{"formula": "Sn2GeSeTe2", "sg": "P3m1", "case": "neutral Sn vacancy (next to 6 Te), 24-atom cell", "xc": "rSCAN", "calculated largest eigenvalue gap in the neighborhood of the Fermi level [eV]": 0.617, "calculated energy gap between occupied and unoccupied states [eV]": 0.000}
{"formula": "ferroelectric LiTaO3", "sg": "R3c", "case": "(11-20) surface, 10.3 Å film", "xc": "DFT (PBE)", "EA [eV]": 3.23}
{"formula": "TaMo₃S₈", "sg": "Pmm2, #25", "xc": "PBE+D3(BJ)", "unit cell dimension a [Å]": 3.191, "lattice parameter b [Å]": 11.94, "cell length c [Å]": 5.530}
{"formula": "Si2CGe", "sg": "P-4m2", "case": "neutral C vacancy, 32-atom cell, from the pure elements", "xc": "DFT (PBE)", "remark": "doubtful: it includes the strain energy of another functional's geometry", "E_form [eV]": 0.27}
{"formula": "ordered Hf₁.₅Zr₀.₅CN", "sg": "Pm, #6", "xc": "DFT (PBEsol)", "mean density of states in a window of roughly ±0.4 eV centred on EF [states/eV per atom]": 0.223}
{"formula": "β-Sn₃N₄", "xc": "DFT (PBE)", "calculated band-gap energy [eV]": 0.29, "expt.": "Sn3N4 (γ, spinel, Fd-3m): band gap 1.6 eV (direct, approximate)"}
{"formula": "TaNb3O10", "sg": "Pm", "xc": "DFT-LDA", "remark": "doubtful: it includes the strain energy of another functional's geometry", "Ta₂O₅–Nb₂O₅ mixing energy (Pbam endmembers as reference) [meV/atom]": 0.711}
{"formula": "VMoO₂", "sg": "P-3m1, #164", "case": "Mn_Mo defect, 25% Mn", "xc": "DFT (PBE)", "unit cell dimension a [Å]": 2.724, "cell length c [Å]": 5.960, "avg. dopant–NN distance (6 neighbors) [Å]": 2.264}
{"formula": "ordered Mg₀.₅Cd₀.₅S₀.₅Se₀.₅", "sg": "P3m1, #156", "case": "neutral V_Cd defect, 36-atom cell", "xc": "HSE03", "calculated largest eigenvalue gap in the neighborhood of the Fermi level [eV]": 1.895, "calculated energy gap between occupied and unoccupied states [eV]": 0.168, "largest atomic spin magnetic moment [μB]": 0.301}
{"formula": "B₂NP (11-20)", "sg": "P3m1, #156", "case": "7.2 Å film", "xc": "DFT (PBE)", "VBM depth below vacuum [eV]": 4.89}
{"formula": "sylvite (KCl)", "case": "(110) surface plane, 8.8 Å film", "xc": "DFT (PBEsol)", "surface energy γ [J m⁻²]": 0.27, "expt.": "KCl (Fm-3m): mean surface energy 0.11 J/m² (298 K)"}
{"formula": "Pd2Ni3Ir3Si8", "sg": "Cm", "xc": "MACE-MPA-0 (machine-learned potential)", "ΔHf [eV atom⁻¹]": -0.59}